{"formula": "product adduct in the gas-phase ligand-exchange reaction of MoOCl3 with AlH3 to give MoH(O)Cl2 and AlH2Cl", "case": "multiplicity: doublet", "xc": "PBE0-D3(BJ)//ωB97X-D3(BJ)", "remark": "not checked against measurements", "ΔH_298 with respect to the isolated reactants [kJ/mol]": -208.2}
{"formula": "free pair of neutral iron and tellurium atoms", "case": "lowest-energy electronic solution found, interaction potential in units of the bare nucleus–nucleus Coulomb energy", "xc": "scalar-relativistic r2SCAN", "remark": "not checked against measurements", "ratio of the interatomic potential to the unscreened nuclear Coulomb repulsion at 0.3 Å": 0.130, "ratio of the interatomic potential to the unscreened nuclear Coulomb repulsion at 0.35 Å": 0.103, "ratio of the interatomic potential to the unscreened nuclear Coulomb repulsion at 0.4 Å": 0.0822, "ratio of the interatomic potential to the unscreened nuclear Coulomb repulsion at 0.45 Å": 0.0667, "ratio of the interatomic potential to the unscreened nuclear Coulomb repulsion at 0.5 Å": 0.0535, "ratio of the interatomic potential to the unscreened nuclear Coulomb repulsion at 0.6 Å": 0.0343}
{"formula": "gaseous (cyclopentadienyl)trimethoxotitanium (TiCp(OMe)3)", "case": "C atom (bonded to 3 H and O; one of 3 alike), isolated molecule", "xc": "r2SCAN ΔSCF on r2SCAN+rVV10 geometries", "carbon 1s ionisation energy referred to the vacuum level and calibrated against one measured line [eV]": 291.78, "C 1s BE shift from C with 4 bonded H neighbors in CH4 vapor [eV]": 0.94, "ΔBE_initial(C 1s) vs. C bonded to 4 H in CH4(g) [eV]": 1.68, "core-hole screening part of the C 1s CLS relative to C coordinated to 4 H in an isolated CH4 molecule [eV]": -0.74}
{"formula": "dissociative electron ionisation of an isolated SiF2Br2 molecule into SiFBr2⁺, atomic fluorine and 2 outgoing electrons", "xc": "PBE0-D3(BJ)//ωB97X-D3(BJ)", "remark": "not checked against measurements", "0 K thermochemical limit for the reaction [eV]": 14.35}
{"formula": "alpha-alumina", "sg": "No. 167", "case": "Ni_Al center, isotropic average, -1 charge state, 2 unpaired spins, electron-phonon scattering not included", "xc": "r2SCAN + T-matrix and Boltzmann transport", "remark": "this method missed its lab check on dopants that give free carriers; the defect's scattering is probably a little low; leaves out scattering by the defect's spin or reorientation", "defect concentration for a 10% reduction in lattice thermal conductivity at room temperature [cm^-3]": 6.1e+19}
{"formula": "gas-phase reaction NiO → Ni + O", "xc": "CCSD(T)//PBE0-D3(BJ)", "remark": "not checked against measurements; a large T1 diagnostic; the program warned about an electronic state; a ground state's spin is unsure", "298 K enthalpy of reaction [kJ/mol]": 362.0}
{"formula": "clean Ir(111)", "case": "F atom (bonded to Si; one of 2 alike) of intact adsorbed SiF2, adsorbed at a surface density of 0.98 × 10¹⁴ per cm²", "xc": "PBEsol ΔSCF on r2SCAN+rVV10 geometries", "remark": "its lab check passed, but had no case like this", "fluorine 1s electron binding energy below the Fermi level after calibration against a single experimental peak [eV]": 684.98}
{"formula": "7 atomic planes of B1 TaN(111), Ta-terminated, between CsCl-type RuAl(110) electrodes", "case": "layers given from bottom to top, coincidence supercell of 8:12:8 surface cells, strain ≤ 3%, close-packed directions rotated by 7° then 7° from one crystal to the next", "xc": "DFT-r2SCAN", "remark": "this method missed its lab check; an idealized interface; it has moments that may be an artifact", "adhesion work between TaN and the top RuAl [J/m²]": 5.20}
{"formula": "gas-phase oxidative addition of NH3 to RhCl(CO) to form RhH(NH2)Cl(CO)", "xc": "transition-state theory with Eckart tunneling on PBE0-D3(BJ)//ωB97X-D3(BJ)", "remark": "the same calculation in ωB97M-V missed its lab check on rates; needs a change of spin, so may be far slower; may be far slower at low pressure", "log10 k (k in cm³ molecule⁻¹ s⁻¹, 100 °C, singlet path, high-pressure limit)": -17.0, "log10 k (k in cm³ molecule⁻¹ s⁻¹, 200 °C, singlet path, high-pressure limit)": -16.1, "log10 k (k in cm³ molecule⁻¹ s⁻¹, 300 °C, singlet path, high-pressure limit)": -15.5, "log10 k (k in cm³ molecule⁻¹ s⁻¹, 400 °C, singlet path, high-pressure limit)": -15.0}
{"formula": "dissociative electron ionisation of an isolated HCOCl molecule into CHCl⁺, atomic oxygen and 2 outgoing electrons", "xc": "r2SCAN-D4//ωB97X-D3(BJ)", "remark": "not checked against measurements", "0 K thermochemical limit for the reaction [eV]": 16.87}
{"formula": "WC-type niobium nitride", "case": "after r2SCAN structural relaxation", "xc": "LAK", "(ρ₀λ)_a, constant mean free path [×10⁻¹⁶ Ω m²]": 117, "c-axis ρ₀λ figure of merit in the constant-mean-free-path approximation [×10⁻¹⁶ Ω m²]": 188, "ρ0λ from the directionally averaged conductivity in the constant-mean-free-path approximation [×10⁻¹⁶ Ω m²]": 134}
{"formula": "Si0.5Ge0.5(100)-(2×1) with H-capped dimers (one H per dimer atom) and adsorbed RuO4", "case": "0.82 intact molecules per nm²", "xc": "r2SCAN+rVV10", "remark": "the gap nearly closes, so it's sensitive to the cell and method; one random arrangement of the alloy; at best metastable, as a reacted form is lower in r2SCAN+rVV10; a bond of the surface opens", "shortest bond from adsorbate O to surface Si [Å]": 1.69, "maximum adsorption-induced Ru–O bond length change [Å]": 0.226}
{"formula": "(0001) face of beta-Si3N4 carrying 6.0 NH2 sites and 6.0 NH sites per nm²", "case": "band of the N-H stretch of hydrogen-bonded NH bonded to two Si (mixed with the antisymmetric C-H stretch of CH2 bonded to C and Si; the lower in wavenumber of 2 such; 2 modes per cell) at the reacting site after the step N-H* + Si(nPr)Cl3 → N-Si(nPr)Cl2* + HCl, simulation cell of 1.5 nm²", "xc": "r2SCAN+rVV10", "remark": "such values missed their lab check in r2SCAN+rVV10; the product may have lower forms; rough for a hydrogen-bonded group", "band position with Morse anharmonic correction [cm-1]": 2861}
{"formula": "InGaZnO4 (amorphous)", "case": "Zn atom (neighbours O at 1.90, 1.97 and 2.03 Å; H at 1.78 Å; nearest metal Zn at 3.01 Å; 1.78 Å from the defect) at an O vacancy holding two H (charge +2; as one H on metal and a hydroxyl; the missing O was bonded to 3 In and 1 Zn; nearest metals In at 1.8 Å, Zn at 2.0 Å, In at 2.4 Å, In at 2.6 Å and Ga at 3.5 Å)", "xc": "HSE06 ΔSCF on r2SCAN geometries", "remark": "not checked against measurements; a learned potential made the glass; includes a lasting rearrangement of the glass; without the cell's charged background, about 0.2 eV higher per unit of positive charge", "Zn 2p BE shift vs. mean Zn BE of the defect-free film [eV]": 1.38}
{"formula": "vacant O site near the boundary between non-crystalline SiO2 and non-crystalline InGaZnO4 (model 2)", "case": "site in the amorphous SiO2 film, 5.7 Å off interface 2, CN = 2 (Si)", "xc": "DFT-HSE06", "remark": "one site in one model; not converged with the cell's size; this method missed its lab check", "effective correlation energy U for defect charge q = +1 [eV]": -0.46}
{"formula": "titanium nitride (TiN)", "sg": "No. 225", "case": "densely packed B-step with triangular microfacets on the N termination of the (111) surface, unreconstructed single-layer step, vicinal (332) surface, terrace width 13.8 Å, second most stable edge termination in PBEsol at mid-range chemical potentials, lowest-coordinated atom N (CN 2), 0.33 excess N atoms per period relative to bulk and terraces", "xc": "LDA on rescaled PBEsol geometries", "remark": "the same calculation in r2SCAN+rVV10 missed its lab check; may include a rearrangement that the flat terrace's cell can't make; the unreconstructed terrace may be unstable against steps", "E_step per period (μ halfway between the pure-element limits) [meV]": 2350, "step line energy at the midpoint of the chemical potential range bounded by the pure elements [meV/Å]": 794.9, "step formation energy per period in the Ti-rich limit (μ_Ti of pure Ti) [meV]": 3076, "step formation energy per period in the N-rich limit (μ_N of pure N) [meV]": 1624}